Calculated properties

h-BN (P63/mmc, #194), -0.75% [1-100] uniaxial strain / rVV10 / mean transverse strain: 0.059 %